GGA-PBEsol run on tetragonal MnNb8 (I4/mmm, no. 139), (100) surface plane, 14.5 Å slab finished: work function = 3.8 eV
HSEsol run on CrCu8 (I4/mmm), (001) surface, 5.4 Å film finished: work function = 4.4 eV
GGA-PBEsol run on cubic PdMoTi2 (Fm-3m, no. 225), (110) surface plane, 8.8 Å slab finished: surface energy γ = 2.4 J/m^2
PET-OMat-S (machine-learned potential) run on orthorhombic GaZnNO (Pmc21, no. 26), neutral Zn on the Ga site (ZnGa), 32-site supercell, all Δμ = 0 relative to the elemental phases finished: E_form = 1.6 eV
HSE06 run on hexagonal Sn2Al3CoSc3 (P-62m, no. 189), (10-10) surface plane, 18.0 Å slab finished: work function = 4.0 eV
r2SCAN+D3(BJ)-ATM run on monoclinic Sc6Sb5Se (C2/m, no. 12), (010) surface plane, 18.3 Å slab finished: surface energy γ = 1.3 J/m^2
HSE06 run on NaCdSbS3 (C2/c), (001) surface, 16.5 Å film finished: electron affinity = 2.5 eV
r²SCAN run on monoclinic VNb5 (C2/m, no. 12), (100) surface plane, 9.7 Å slab finished: surface energy γ = 2.3 J/m^2
HSE06 run on orthorhombic Cd3Se2Te (Imm2, no. 44), (010) surface plane, 19.8 Å slab finished: nearest-neighbor distance averaged over all atoms = 2.663 Å, slab thickness between the outermost nuclei = 18.14 Å, minimum interatomic distance = 2.598 Å
DD-RSH-CAM run on cubic CuNaRb2F6 (Fm-3m, no. 225) finished: net spin moment = 0.2 μB/atom
r²SCAN run on CsCl-type AlIr, Al-site Pb (PbAl), Pb doping level: 6.25% finished: lattice constant a = 3.021 Å, average bond length at the dopant site (8 nearest neighbors) = 2.696 Å, volumetric strain based on volume per atom = 2.873 %
LDA run on CoCu3Al (I4mm), (110) surface, 5.6 Å film (remark: doubtful: it includes the strain energy of another functional's geometry) finished: surface energy γ = 1.9 J/m^2
r²SCAN run on Fe13SnGe2 (P4/mmm) finished: atomic volume = 12 Å^3/atom
r²SCAN run on hexagonal Sn3Sc5 (P63/mcm, no. 193), neutral interstitial H (H_i), 32-atom simulation cell, Sn-rich chemical potentials finished: E_form = -0.8 eV
mBEEF run on cubic SnAuAg (F-43m, no. 216), neutral Ag-site vacancy (VAg), supercell size: 24 atoms finished: N(E) within ~0.4 eV of EF = 0.393 states/eV per atom
BEEF-vdW run on hexagonal MnBaCO3F2 (P63/m, no. 176), Ba-site Sr (SrBa), 1 in every 6 substituted finished: total spin magnetic moment of the cell = 30 μB, largest atomic spin magnetic moment = 4.524 μB
HSE06 run on Bi2S3 (R-3c), (0001) surface, 12.4 Å film finished: calculated electronic band gap = 1.9 eV; vs expt.: bulk Bi2S3 (Pnma): band gap 1.3 eV (direct)
r²SCAN run on MgY2 (Cmcm) finished: enthalpy of formation = -0.1 eV/atom
GGA-PBEsol run on tetragonal Ir2MnMo (P4/mmm, no. 123), neutral interstitial O (O_i), supercell size: 32 atoms finished: largest displacement of a host atom = 0.224 Å
r2SCAN+D3(BJ) run on monoclinic Al3GaP2Sb2 (Cm, no. 8), (010) surface plane, 4.1 Å slab (remark: doubtful: it includes the strain energy of another functional's geometry) finished: surface energy γ = 0.7 J/m^2
r²SCAN run on InAuZr, (10-10) thin film, approximately 12 Å thick, indexed in the unit cell of the ordered structure finished: work function = 4.0 eV
MS-B86bl run on tetragonal InPtRh2 (I4/mmm, no. 139), (100) surface plane, 6.0 Å slab finished: work function = 4.8 eV
HSE06 run on rhombohedral Zn3Hg2Te5 (R3m, no. 160), (11-20) surface plane, 6.6 Å slab finished: nearest-neighbor distance averaged over all atoms = 2.653 Å, slab thickness between the outermost nuclei = 5.050 Å, minimum interatomic distance = 2.599 Å
r2SCAN+rVV10 run on orthorhombic SnPbZn2Rb4 (Amm2, no. 38), neutral Sn-site vacancy (VSn), supercell size: 32 atoms (remark: doubtful: the moment doesn't fit the electron count, so bands are partly filled on this k-mesh) finished: calculated ε(lowest unoccupied) − ε(highest occupied) = 0.000 eV
rev-vdW-DF2 run on orthorhombic Zn5Pd (Amm2, no. 38), (110) surface plane, 5.8 Å slab (remark: doubtful: it includes the strain energy of another functional's geometry) finished: surface energy γ = 1.2 J/m^2
r²SCAN run on orthorhombic PtRu2Co4Nb5 (Imm2, no. 44) (remark: doubtful: the cell and its end members may not have kept one structure) finished: mixing energy relative to Nb5Ru6Pt and Nb5Co6Pt in the Immm structure = -8.573 meV atom⁻¹
GGA-PBEsol run on Cu2CeLiP2, (11-20) thin film, approx. thickness 8 Å, Lu instead of the outermost Ce (remark: doubtful) finished: N(E) within ~0.2 eV of EF = 0.766 states/eV per atom
r2SCAN+SOC run on tetragonal Ni2SmSi2 (I4/mmm, no. 139), (100) surface plane, 4.0 Å slab finished: net spin moment = 1.2 μB/atom
r²SCAN run on monoclinic Fe13Si2 (C2/m, no. 12) (remark: doubtful) finished: atomic volume = 11 Å^3/atom
r²SCAN run on trigonal Ga2ZnAu2 (P-3m1, no. 164), (0001) surface plane, 15.8 Å slab (remark: doubtful: the k-mesh, or the interpolation on it, may be too coarse) finished: work function = 4.6 eV
r2SCAN+rVV10 run on orthorhombic Al4Ir3Ru3Ti2 (Imm2, no. 44), Ir-site Co (CoIr) (next to 6 Al, 4 Ir, 2 Ru and 2 Ti), 1 in every 6 substituted finished: N(E) within ~0.4 eV of EF = 0.278 states/eV per atom
PBEsol+DMFT run on rhombohedral MnMgLi2F6 (R3, no. 146), Li-site Cd (CdLi) (site 1 of 2), 1 in every 8 substituted finished: largest persistent d-electron local moment in the paramagnet = 4.920 μB, max. d-shell μ_inst = 4.928 μB